[dielectric-dependent range-separated hybrid r2SCAN] an adatom of O on the Se face on free-standing monolayer MoSSe (Janus 2H) (remark: such values missed their lab check): transition level above valence band (0/-1) = 2.68 eV, transition level below conduction band (0/-1) = -0.08 eV, transition level relative to the vacuum level (0/-1) = -3.66 eV
[HSE06] YAl3N4 [No. 8], Ni in an interstitial position (Ni_i), ordered phase of the alloy (remark: a lower state may be missing; less sure for a partly filled d or f shell; the host's gap may be too narrow; this method missed its lab check): transition level above valence band (+2/+1) = 1.01 eV, transition level below conduction band (+2/+1) = 2.73 eV, transition level above valence band (+1/0) = 2.26 eV, transition level below conduction band (+1/0) = 1.48 eV